{"compound": "RuNiSi2", "space_group": "Cm", "method": "r²SCAN", "a-axis lattice constant [Å]": 8.343, "b-axis lattice constant [Å]": 2.925, "lattice parameter c [Å]": 4.073, "density [g/cm^3]": 7.483, "average nearest-neighbour interatomic distance [Å]": 2.381, "lattice parameter β (conventional cell) [deg]": 105.4}
{"compound": "Pt2P3N", "space_group": "P2_1", "system": "-4.5% uniaxial strain along [010]", "method": "r²SCAN", "a-axis lattice constant [Å]": 5.595, "b-axis lattice constant [Å]": 5.288, "lattice parameter c [Å]": 5.616, "density [g/cm^3]": 9.936, "average nearest-neighbour interatomic distance [Å]": 2.013, "shortest Pt–neighbor distance in the first coordination shell [Å]": 2.232}
{"compound": "hexagonal MgB2", "measured": "a = 3.087, c = 3.524 Å (polycrystal), density = 2.57 g/cm³", "method": "r²SCAN", "a-axis lattice constant [Å]": 3.071, "lattice parameter c [Å]": 3.505, "density [g/cm^3]": 2.665, "average nearest-neighbour interatomic distance [Å]": 2.013, "average distance from Mg to its 12 nearest neighbors [Å]": 2.493}
{"compound": "Sc2AgZn", "space_group": "Cmcm", "method": "r²SCAN", "a-axis lattice constant [Å]": 6.711, "b-axis lattice constant [Å]": 9.610, "lattice parameter c [Å]": 4.772, "density [g/cm^3]": 5.679, "average nearest-neighbour interatomic distance [Å]": 2.869}